Crystal; Case; Method; Remark; Lowest formation energy plus long-range migration barrier (charge +1) [eV]
H_i in a-In-Si-O (In:Si = 5:1); 155-atom sample no. 4, Fermi level at the conduction band minimum, against ½H2; HISS; "a learned potential made the glass; the activation energy is too high, to judge by measurements on In-Ga-Zn oxides"; 0.53